Simulation summary

CdLaYAl (No. 216) was studied in PBEsol, where its lowest zone-centre optic mode frequency (negative when imaginary) equals 99.63 cm-1, its λep equals 0.447 and its electron mean free path λ (300 K) equals 4.028 nm.

ordered Ta₀.₅Nb₀.₅Sb (No. 25) was studied in PET-MAD-S 1.6 (machine-learned potential), where its lowest zone-centre optic mode frequency (negative when imaginary) equals 42.61 cm-1.